With PBE0+D3(BJ), we obtain for LaYTa₂O₈ in C2, No. 5 a calculated smallest direct gap of 6.535 eV.